DFT results

When Mg2Ge2Se2STe3 (Cm) is calculated with r2SCAN+rVV10 (remark: doubtful: it includes the strain energy of another functional's geometry), the energy of mixing from Mg2Ge2Se3Te3 and Mg2Ge2S3Te3 in the Cm structure is -9.389 meV/atom.